bare Ru(0001) versus methylated amorphous SiO2 (a model of SiOCH), with 2.8 Si-CH3 and 1.4 OH per nm², initial uptake of bis(ethylcyclopentadienyl)ruthenium after the inhibitor thiophene (100 Pa; a full layer wherever it stays), precursor at 10 Pa | transition-state theory on optB88-vdW//r2SCAN+rVV10 (no better than guessing on published processes) (remark: r2SCAN+rVV10 missed its lab check on sticking probabilities; first steps on ideal surfaces, not a film's selectivity; one patch of a glass that a learned potential made; the limits are for a further step that takes 1 s or no time; the slab may have a lower form; this approach missed its lab check on selectivity; uptake on Ru(0001) is rough; uptake on SiOCH may be too high) | lower bound on log10 of the ratio of uptake rates, Ru(0001) to SiOCH, at 150 °C 10.6 | upper bound of log_10(r_Ru(0001)/r_SiOCH), r = uptake rate, at 150 °C 14.3